DFT results

HSE06 on r²SCAN geometries predicts that an O atom (bonded to 2 In and 1 Ga; 3.01 Å from the defect) at an O vacancy holding one H (charge +1; as H on metal; the missing O was bonded to 3 In and 1 Ga; nearest metals In at 2.2 Å, Ga at 2.3 Å, In at 2.3 Å, In at 2.7 Å and Ga at 3.6 Å) in amorphous InGaZnO4 (remark: such values missed their lab check; a learned potential made the glass) has a ¹⁷O QCC (C_Q) of 4.12 MHz.